Calculated properties

## CaLiAs in P-6m2
LDA results
cell volume per atom: 20.2 Å^3/atom